Calculated properties

Q: What does HSEsol give for Fe on the Ti site in TiCu2Al (Fm-3m) (sublattice concentration 1/8)?
A: The electronic density of states near the Fermi level (within about 0.4 eV) is 0.289 states/eV per atom, the spin polarization around the Fermi energy is 3.31 %, the total magnetization of the cell is 4.98 Bohr magnetons and the maximum local spin moment is 3.344 Bohr magnetons.